Computed values

cubic In7AlAs8 [F-43m, cubic], one aluminum and one indium atom with their lattice sites swapped, charge: 0; r²SCAN+rVV10; energy to exchange two nearby atoms -0.20 eV
monoclinic Ba2SrCu3F14 [C2/c, monoclinic], one barium and one strontium atom with their lattice sites swapped, charge: 0; r2SCAN; energy to exchange two nearby atoms 0.80 eV
α-BaCu2Se2, one barium and one copper atom with their lattice sites swapped, charge: 0; r2SCAN (remark: ends as another defect, in which an exchanged atom lies far from the site that it was given); energy to exchange two nearby atoms 3.46 eV
cubic antiperovskite Sr3SnO, one tin and one strontium atom with their lattice sites swapped, charge: 0; r²SCAN+rVV10 (remark: ends as another defect, in which an exchanged atom lies far from the site that it was given); energy to exchange two nearby atoms 6.73 eV
cubic YRuGa3 [Pm-3m, cubic], one gallium and one ruthenium atom with their lattice sites swapped, charge: 0; r2SCAN; energy to exchange two nearby atoms 1.91 eV
enargite Cu3AsS4, one arsenic and one copper atom with their lattice sites swapped, charge: 0; r2SCAN; energy to exchange two nearby atoms 1.97 eV
tetragonal Pd8Te [I4/mmm, tetragonal], one palladium and one tellurium atom with their lattice sites swapped, charge: 0; r2SCAN; energy to exchange two nearby atoms -0.06 eV
tetragonal HfCo2Si2 [I4/mmm, tetragonal], one cobalt and one silicon atom with their lattice sites swapped, charge: 0; r2SCAN; energy to exchange two nearby atoms 2.74 eV